Calculated properties

TiIr2Be (Fm-3m); PBEsol; bulk modulus 264 GPa
In4Al4SnSiTe8 (No. 81); r2SCAN+rVV10; volume 32.5 Å³ per atom
AgGaHfS4 (No. 74); r2SCAN+rVV10; volume 20.7 Å³ per atom
(01-12) Sc3As2Te surface (No. 164); PBEsol; work function 3.67 eV
Pd2S (P42/nnm); r²SCAN; density 7.45 g/cm³; energy above competing phases 196 meV/atom; cohesive energy 3.86 eV/atom; states at Fermi level 0.57 per eV per atom
SrMg3GeN4 (No. 84); HSE06; calculated band gap 3.27 eV
CuAlTe2 (I-42d); a model fitted to full electron-phonon transport (PBEsol, on bands fitted to HSE06's, with spin-orbit coupling); best power factor with holes, as a mean over directions, by a model fitted to full matrix elements 22 μW/(cm K²)
CdGa2SnAs4 (No. 82); HSE06; calculated band gap 0.56 eV
Pt3SeS2 (P42/mmc), temperature: 900, bands: hse06, carriers: holes, doping: 19; r2SCAN's bands fitted to HSE06's (with spin-orbit coupling); band gap of the bands used, in HSE06 with spin-orbit coupling 1.43 eV
chalcopyrite MgSnSb2; r²SCAN; volume 34.8 Å³ per atom
KTlRe2O8 (No. 31); r²SCAN; bulk modulus 23 GPa
(11-21) Pt2TiO6 surface (No. 150); r2SCAN+U (remark: may be polar); surface energy 1.59 J/m²
Rb10O (No. 123); r²SCAN; density 1.37 g/cm³; cohesive energy 1.16 eV/atom
Li2InGaTe4 (No. 82); r2SCAN+rVV10; magnetic moment 0.00 μB per atom
ScP3O9 (No. 9); HSE06; calculated band gap 7.34 eV
Gd3O3N (P-31m); HSE06; calculated least direct gap 1.87 eV
Sr2Pb (No. 64); r²SCAN; magnetic moment 0.00 μB per atom
SrCaGa4 (P6/mmm); r²SCAN; spin polarisation of the current, negative for the minority spin 0.00 %; lowest plasma frequency of any direction 2.91 eV; highest plasma frequency of any direction 4.40 eV; resistivity times mean free path 19.9 10⁻¹⁶ Ω m²; resistivity times mean free path, along the best axis 16.5 10⁻¹⁶ Ω m²; resistivity times mean free path, along the worst axis 33.2 10⁻¹⁶ Ω m²
K2ZnTe2 (No. 72); r²SCAN; magnetic moment 0.00 μB per atom
ScAg3 (No. 139); r²SCAN; formation energy -0.19 eV per atom
Pt2Ag4Zn (No. 139); r²SCAN; spin polarisation of the current, negative for the minority spin 0.00 %; lowest plasma frequency of any direction 7.44 eV; highest plasma frequency of any direction 7.72 eV; resistivity times mean free path 9.9 10⁻¹⁶ Ω m²; resistivity times mean free path, along the best axis 9.3 10⁻¹⁶ Ω m²; resistivity times mean free path, along the worst axis 11.5 10⁻¹⁶ Ω m²
Na4ZnP2 (R-3m); HSE06; calculated band gap 1.61 eV
Ba5O4 (No. 87); r2SCAN+rVV10; formation energy -2.45 eV per atom
HgScO2 (No. 166); PBEsol; bulk modulus 115 GPa
KBe4AlAsP3 (No. 44); r2SCAN+rVV10; formation energy -0.44 eV per atom
SrPbAl4O8 (Pmn21); r²SCAN; density 4.50 g/cm³; cohesive energy 5.98 eV/atom
Sc3ON2 (No. 71); r²SCAN; volume 11.2 Å³ per atom
Sn2TeSe (No. 26), temperature: 300; r2SCAN+rVV10; lattice thermal conductivity in its best direction at 300 K by the Boltzmann equation in r2SCAN 1.77 W/(m K); mean lattice thermal conductivity with one isotope of each element at 300 K by the Boltzmann equation in r2SCAN 1.14 W/(m K); share of the heat-carrying phonons' scattering that is by four-phonon collisions at 300 K by the Boltzmann equation in r2SCAN 17.6 %; free path beyond which half of the heat is carried at 300 K by the Boltzmann equation in r2SCAN 9.8 nm; lattice thermal conductivity along a at 300 K by the Boltzmann equation in r2SCAN 1.77 W/(m K); lattice thermal conductivity along b at 300 K by the Boltzmann equation in r2SCAN 0.92 W/(m K)
CaBe2Sb2 (No. 12); HSE06; volume 22.0 Å³ per atom
AlAsO4 (No. 65); HSEsol; calculated band gap 3.86 eV
HfTiB4 (No. 191); r²SCAN; resistivity times mean free path 22.2 10⁻¹⁶ Ω m²; resistivity times mean free path, along the best axis 19.9 10⁻¹⁶ Ω m²; resistivity times mean free path, along the worst axis 28.9 10⁻¹⁶ Ω m²; spin polarisation of the current, negative for the minority spin 0.00 %
PdF2-type CoF2; HSE06; calculated band gap 5.02 eV